Calculated properties

formula, space group, theory, formation energy per atom [eV/atom]
Nb-Ta-Mo compound Nb4Ta3Mo2, P-3m1, GGA-PBEsol, -0.05